Calculated properties

crystal & system & functional & remark & result \\
\hline
GaN & $\mathrm{F_{N}}$–$\mathrm{Sc_{Ga}}$, charge 0, atom: Sc with 3 N at 2.04 to 2.09 Å and 1 F at 2.05 Å, part of the defect & HSE06 ΔSCF on r2SCAN geometries & such values missed their lab check, which had only other elements & Sc 2p binding energy minus that of scandium substituting for gallium in charge state 0 0.08 eV \\
hydroxylated (101) face of α-cristobalite SiO$_{2}$ with 4.9 OH nm⁻² present as single silanols & band of the antisymmetric C-H stretch of CH3 bonded to N (the lower in wavenumber of 2 such; 3 modes per cell) at the reacting site after the step O-SiMe3* + Sn(NMe2)4 → O-Sn(NMe2)3* + SiMe3(NMe2) (earlier: SiMe3(NMe2) binds at O-H and loses NMe2 as HNMe2), 1.6 nm² cell & r2SCAN+rVV10 & the product may have lower forms & mean bond distance of the stretching bonds 1.097 Å; Cartesian interatomic force constant along the bond 28.8 eV/Å² \\
Zn-Hf co-doped h-BN-like Al$_{0.67}$Sc$_{0.33}$N (2.08% Zn, 2.08% Hf of cation sites), constrained to be planar & stress-free, one quasi-random Al30Sc16HfZnN48 cell & PBEsol & not checked against measurements & relative energy (wurtzite phase = 0) 34.5 meV per formula unit \\
amorphous indium-gallium oxide (1:2 In:Ga) & O atom (bonded to 2 In and 1 Ga; 2.95 Å from the defect) at interstitial H (charge +1; as a hydroxyl; nearest metals Ga at 2.3 Å, Ga at 2.4 Å, In at 2.8 Å, Ga at 3.0 Å and Ga at 3.0 Å) & r2SCAN & not checked against measurements; a learned potential made the glass; without the cell's charged background, about 0.2 eV higher per unit of positive charge; with the core hole its sign may differ & initial-state contribution to the O 1s binding energy shift from the average over O atoms in the defect-free film 0.11 eV; O 1s BE shift (initial state only, same atom, defective minus pristine) 0.24 eV \\
hydroxylated monoclinic HfO$_{2}$(-111) with 2.3 terminal and 2.3 bridging OH/nm² & reaction O-H* + CoCp2 → O-Co(C5H5)* + CpH (first ligand exchange), 1.31 nm² cell & transition-state theory on rev-vdW-DF2//r2SCAN+rVV10 & r2SCAN+rVV10 missed its lab check on barriers; a higher saddle may lie on the way; a spin crossing wasn't calculated; the barrier may be largely the molecule's release from another site & log10 k (s⁻¹) for barrier crossing from the adsorbed state, 100 °C -1.6; log10 k (s⁻¹) for barrier crossing from the adsorbed state, 200 °C 1.6; log10 k (s⁻¹) for barrier crossing from the adsorbed state, 300 °C 3.7; log10 k (s⁻¹) for barrier crossing from the adsorbed state, 400 °C 5.2 \\
a Si vacancy near the interface of Si2N2O on Si(001) & 0.9 Å into the Si from interface 1, at a site bonded to 2 N + 2 Si & HSE06 & one site in one model; the carrier is trapped on other atoms nearby; its rebonding leaves an atom further out short of a bond & net spin moment of the cell at charge -1 1 Bohr magnetons; shortest N-Si distance across the vacancy in charge state -1 1.78 Å; max. Hirshfeld spin per atom (Si, q = -1) 0.35 Bohr magnetons \\
baddeleyite (ZrO$_{2}$) & $\mathrm{Sc_{Zr}}$–$\mathrm{H_{i}}$, charge -1, spin 1/2, about C1 symmetry, nucleus: Zr with 7 O at 2.09 to 2.26 Å, 3.35 Å from the atom with the most spin & DD-PBE0 on HSE06 geometries & hardly checked against measurements for such a metal; this charge is never the stable one; the orbital term is left out, and may be large; the isotropic part lacks core polarization & axial hyperfine parameter b of ⁹¹Zr (defined by A∥ = a + 2b) -5.48 MHz \\
Si(100)-2×1 fully covered by Br-Si-Si-Br dimers & one impact of a neutral 25 eV Br atom, incident along the normal, on a line that passes 0.93 Å from Br 2.1 Å above the top and 0.70 Å from Si at the top, slab at 0 K, at the moment of the greatest force on the projectile & r2SCAN & not checked against measurements; one trajectory, not a mean & potential energy with respect to the substrate at rest and the projectile at infinite separation 9.01 eV \\